In4As3N (space group P-43m) | r2SCAN meta-GGA | formation energy per atom -0.18 eV atom⁻¹
TiVC (space group I$\bar{4}$2d) | GGA-PBEsol | formation energy per atom -0.60 eV atom⁻¹
Nd$_{63}$Hf (space group Fm$\bar{3}$m) | r2SCAN meta-GGA | formation energy per atom 0.03 eV atom⁻¹
Pt$_2$Bi$_5$ (space group C2/c) | r2SCAN meta-GGA | formation energy per atom -0.18 eV atom⁻¹
Cs$_4$RhO$_5$ (space group P2$_1$/m) | r2SCAN meta-GGA | formation energy per atom -1.21 eV atom⁻¹
NbNiSi (space group Pnma) | r2SCAN meta-GGA | formation energy per atom -0.76 eV atom⁻¹
Hf$_5$TaC$_4$ (space group C2/m) | r2SCAN meta-GGA | formation energy per atom -0.82 eV atom⁻¹
MoMn$_8$Ni$_9$Al$_{18}$ (space group C2/m) | r2SCAN meta-GGA | formation energy per atom -0.48 eV atom⁻¹
Ir4BeGa3 (space group P4/mmm) | r2SCAN meta-GGA | formation energy per atom -0.50 eV atom⁻¹
Ti3NbN2 (space group Cmcm) | r2SCAN meta-GGA | formation energy per atom -1.33 eV atom⁻¹
NH4PbBr3 (space group Pnma) | r²SCAN+rVV10 | formation energy per atom -0.74 eV atom⁻¹
NaAsS$_2$ (space group P2$_1$/c) | r2SCAN meta-GGA | formation energy per atom -0.72 eV atom⁻¹
GeSbSe (space group C2/m) | r²SCAN+rVV10 | formation energy per atom -0.10 eV atom⁻¹
Zr$_2$AlC MAX phase (space group P6$_3$/mmc) | r2SCAN meta-GGA | formation energy per atom -0.74 eV atom⁻¹
perovskite LaErO$_3$ | r2SCAN meta-GGA | formation energy per atom -3.82 eV atom⁻¹
MgCu2Ge2 (space group I4/mmm) | r2SCAN meta-GGA | formation energy per atom -0.01 eV atom⁻¹
Y$_5$Ni$_2$ (space group C2/c) | r2SCAN meta-GGA | formation energy per atom -0.22 eV atom⁻¹
GaAl3N4 (space group Cm) | HSE06 hybrid DFT | formation energy per atom -1.27 eV atom⁻¹
GeSi$_2$O$_6$ (space group C2/c) | HSE06 hybrid DFT | formation energy per atom -2.50 eV atom⁻¹
SmCdGa (space group P-62m) | r2SCAN meta-GGA | formation energy per atom -0.62 eV atom⁻¹
CdZn$_2$Te$_2$Se (space group Cmc2$_1$) | r²SCAN+rVV10 | formation energy per atom -0.60 eV atom⁻¹
CaCd$_{11}$Zn$_4$Se$_{16}$ (space group I$\bar{4}$2m) | r²SCAN+rVV10 | formation energy per atom -0.81 eV atom⁻¹
Mg$_8$Hg$_7$ZnSi$_{16}$As$_{32}$ (space group I$\bar{4}$) | r²SCANh | formation energy per atom -0.27 eV atom⁻¹
tetragonal TmAgTe2 | r²SCAN+rVV10 | formation energy per atom -1.05 eV atom⁻¹
ScCoSi (space group P4/nmm) | r2SCAN meta-GGA | formation energy per atom -0.74 eV atom⁻¹
HfTi15S32 (space group R-3m) | r²SCANh | formation energy per atom -1.54 eV atom⁻¹
BeGa$_2$S$_4$ (space group I$\bar{4}$2m) | GGA-PBEsol | formation energy per atom -0.82 eV atom⁻¹
Pd$_2$Ag$_2$Al (space group I4/mmm) | r2SCAN meta-GGA | formation energy per atom -0.50 eV atom⁻¹
Ba$_8$Sr$_7$Bi$_8$PdIn$_8$O$_{48}$ (space group P1) | B3LYP | formation energy per atom -1.91 eV atom⁻¹
Mg$_{16}$SiC$_7$ (space group Fm$\bar{3}$m) | r²SCANh | formation energy per atom 0.19 eV atom⁻¹
Ni$_4$Cu$_5$ (space group I4/mmm) | GGA-PBEsol | formation energy per atom 0.02 eV atom⁻¹
Pt$_2$TiSi (space group Cmcm) | r2SCAN meta-GGA | formation energy per atom -0.94 eV atom⁻¹